Crystal  Space group  System  Method  Remark  Result
Sr2SbSnBi  P2_1/m  -  r²SCAN  without LO-TO splitting  ω_max(Γ) 156 cm-1
MoN2F4  P-1  ε_[100] = -0.8%, uniaxial  HISS  -  net magnetization 0.29 μB per atom
Cu2HgGeTeS2Se  Cm  -  PET-MAD-S 1.6 (machine-learned potential)  -  Hill shear modulus 22.93 GPa; Hill Young's modulus E_H 60.95 GPa; highest zone-center phonon frequency of the computed cell 309.6 cm-1; ΔE_mix vs. Cm Cu2HgGeS3Se and Cm Cu2HgGeTe3Se 22.96 meV/atom; Poisson's ratio ν_H in the Hill approximation 0.329; longitudinal wave velocity of the polycrystalline aggregate 3.839 km/s
SrHgIn2Ge  I4mm  -  GGA-PBEsol  -  lowest zone-centre optic mode frequency (negative when imaginary) 17.53 cm-1
Ca4GeP  P4/mmm  -  r²SCAN  -  average DOS within approximately ±0.2 eV of the Fermi level 0.395 states/eV per atom; directionally averaged bare plasma frequency 2.625 eV; in-plane Drude plasma frequency 2.502 eV; Drude ħω_p (c-axis component) 2.855 eV; ρ_0λ averaged over transport directions 30.54 10⁻¹⁶ Ω m²; bulk resistivity × MFP, basal plane 33.06 10⁻¹⁶ Ω m²
LaCd2  Fd-3m  -  r²SCAN+SOC  -  heat of formation -0.39 eV per atom
GaB2As2Sb  Imm2  -  DFT-LDA  -  average DOS within approximately ±0.2 eV of the Fermi level 0.101 states/eV per atom
BePbPAs  I2_12_12_1  -  PET-OMat-S (machine-learned potential)  -  bulk modulus 59 GPa